Calculated properties

Within r²SCAN+D4, NOF (space group R-3m) is found to have a theoretical density of 1.81 g/cc. When NOF (solid) is measured, the density is 1.719 g/cm³ (solid, below melting point).